Q: What does DFT-r2SCAN give for O-deficient site (V_O) with 2 F added, close to the a-Al2O3/a-InGaZn4O7 interface (2.2 Å from interface 1 on the amorphous InGaZn4O7 side) (remark: one site in one model; a lower structure may be missing; not checked against measurements)?
A: The energy gained by binding 2 separate interstitial F atoms from 7.0 Å into a-InGaZn4O7 (positive if bound), EF at the top of the a-InGaZn4O7 valence band is 1.71 eV and the Eb (positive = bound) vs. 2 isolated interstitial F atoms 7.0 Å into a-InGaZn4O7, EF at midgap of a-InGaZn4O7 is 1.71 eV.